Calculated properties

When silicon-doped P6₃mc GaN with 2.08% substitution on the gallium sublattice (9.2×10²⁰ dopant atoms/cm³) (periodic dopants in the neutral charge state, lattice vectors of the r2SCAN-relaxed undoped host, spin-orbit effects omitted) is calculated with TASK on r²SCAN geometries (remark: not checked against measurements), the energy shift of the top of the valence band on doping, with the cores of the host atoms lined up is -0.047 eV, the retained spectral weight at the valence band maximum (VBM) is 95 %, the Si-projected weight of the valence-band edge is 0.2 %, the CBM energy of the doped crystal relative to the pristine CBM, after alignment at the host cores is -0.061 eV, the conduction-band-edge spectral weight after doping is 100 % and the Si contribution to the conduction band minimum is 0.5 %.
We ran HSE06 on r²SCAN geometries on Ge (Fd-3m) with Bi on 3.12% of the Ge sites (1.4×10²¹ cm⁻³) (periodic array of neutral dopants, at the undoped r2SCAN lattice, no spin-orbit coupling, conduction band edge taken at L) (remark: not checked against measurements) and found that its energy shift of the top of the valence band on doping, with the cores of the host atoms lined up is -0.048 eV, its retained spectral weight at the valence band maximum (VBM) is 98 %, its Bi-projected weight of the valence-band edge is 4.5 %, its CBM energy of the doped crystal relative to the pristine CBM, after alignment at the host cores is -0.121 eV, its conduction-band-edge spectral weight after doping is 96 % and its Bi contribution to the conduction band minimum is 3.7 %.
When β-Ga2O3 (C2/m) with 4.17% Mo occupancy of the Ga sublattice (N_Mo = 1.6×10²¹ cm⁻³) (dopants: neutral and periodic, site neighbors: 6 O, lattice: undoped r2SCAN, SOC: off) is calculated with LAK on r²SCAN geometries (remark: not checked against measurements), the energy shift of the top of the valence band on doping, with the cores of the host atoms lined up is -0.033 eV, the retained spectral weight at the valence band maximum (VBM) is 98 %, the Mo-projected weight of the valence-band edge is 0.1 %, the minority-spin VBM minus majority-spin VBM is 0.021 eV, the CBM energy of the doped crystal relative to the pristine CBM, after alignment at the host cores is 0.131 eV and the conduction-band-edge spectral weight after doping is 96 %.
We ran LAK on r²SCAN geometries on cubic SiC (3C, F-43m) with 3.7% of the carbon atoms replaced by indium (1.8×10²¹ cm⁻³) (periodic dopants in the neutral charge state, lattice vectors of the r2SCAN-relaxed undoped host, spin-orbit effects omitted) (remark: not checked against measurements) and found that its energy shift of the top of the valence band on doping, with the cores of the host atoms lined up is -0.254 eV, its retained spectral weight at the valence band maximum (VBM) is 79 %, its In-projected weight of the valence-band edge is 0.9 %, its minority-spin VBM minus majority-spin VBM is 0.015 eV, its CBM energy of the doped crystal relative to the pristine CBM, after alignment at the host cores is -0.050 eV and its conduction-band-edge spectral weight after doping is 88 %.